First-principles data

1. La3ZnO(010) surface (Cmcm, no. 63): r2SCAN vacuum work function 2.9 eV
2. Ti3VMo(100) surface (P21/m, no. 11): r2SCAN vacuum work function 3.6 eV
3. BaPdGa (Pnma), (013) surface: r2SCAN vacuum work function 2.6 eV
4. LiTa2Se4(0001) surface (P-3m1, no. 164): r2SCAN+rVV10 vacuum work function 5.5 eV
5. Y2AlGe3 (Pnma), (211) surface: r2SCAN vacuum work function 3.8 eV
6. PdPtB(110) surface (Fdd2, no. 43): r2SCAN vacuum work function 4.9 eV
7. YNiSi2 (Cmcm), (001) surface, no spin: r2SCAN vacuum work function 4.1 eV
8. delta-WN (P-6m2), (0001) surface: r2SCAN vacuum work function 6.0 eV; vs expt.: WN (phase not stated): work function 5 eV (capacitor top electrode material)